Computed values

| crystal | symmetry | case | theory | remark | result |
|---|---|---|---|---|---|
| Ni₂Pt₂GeSi₃ | Pm | +1% uniaxial strain along [100] | PET-OMat-S (machine-learned potential) | - | ΔE vs. the undeformed cell 0.430 meV atom⁻¹; σ (uniaxial, tension positive) 1.059 GPa |
| SiGe₅N₈ | Pm | +1.6% biaxial strain in the (001) plane | PET-OMat-S (machine-learned potential) | - | ΔE vs. the undeformed cell 6.657 meV atom⁻¹; mean biaxial stress (tension positive) 5.324 GPa |
| layered LiCoO2 | R-3m | -1% biaxial strain in the (11-20) plane | DFT (PBEsol) | - | ΔE vs. the undeformed cell 1.882 meV atom⁻¹; mean biaxial stress (tension positive) -3.372 GPa |
| Al₈In₂P₅Sb₅ | Cm | +1.5% uniaxial strain along [010] | PET-OMAD-S (machine-learned potential) | - | ΔE vs. the undeformed cell 1.233 meV atom⁻¹; σ (uniaxial, tension positive) 1.062 GPa |
| AlGaInP₃ | P3m1 | -2.25% uniaxial strain along [1-100] | PET-OMAD-S (machine-learned potential) | - | ΔE vs. the undeformed cell 3.463 meV atom⁻¹; σ (uniaxial, tension positive) -2.223 GPa |
| Ni₅CoFe₂ | Pmmm | -2.4% biaxial strain in the (100) plane, other dimensions held | SevenNet-0 (machine-learned potential) | - | ΔE vs. the undeformed cell 14.01 meV atom⁻¹; mean biaxial stress (tension positive) -8.430 GPa |
| HfZrO4 | P21 | +1.6% biaxial strain in the (100) plane | PET-OMAD-S (machine-learned potential) | - | ΔE vs. the undeformed cell 6.891 meV atom⁻¹; mean biaxial stress (tension positive) 5.881 GPa |
| Zr₂HfO₆ | C2 | -1.2% uniaxial strain along [100] | DFT (PBEsol) | - | ΔE vs. the undeformed cell 0.474 meV atom⁻¹; σ (uniaxial, tension positive) -0.432 GPa |
| CdMgSe₂ | R3m | -1% biaxial strain in the (10-10) plane | DFT (PBE) | - | ΔE vs. the undeformed cell 1.185 meV atom⁻¹; mean biaxial stress (tension positive) -0.671 GPa |
| Mo₅HfCN₅ | P3m1 | -0.75% biaxial strain in the (0001) plane | PET-MAD-S 1.6 (machine-learned potential) | - | ΔE vs. the undeformed cell 1.674 meV atom⁻¹; mean biaxial stress (tension positive) -3.481 GPa |
| 3R-molybdenum(IV) sulfide | R3m | +2.25% biaxial strain in the (0001) plane | GFN1-xTB (tight binding) | doubtful: it relaxed to a cell whose proportions differ from the given one's by over 8% | ΔE vs. the undeformed cell 10.34 meV atom⁻¹; mean biaxial stress (tension positive) 3.989 GPa |
| tantalum(V) oxide | Pmmn | -1.2% biaxial strain in the (001) plane | DFT (PBEsol) | - | ΔE vs. the undeformed cell 6.660 meV atom⁻¹; mean biaxial stress (tension positive) -6.101 GPa |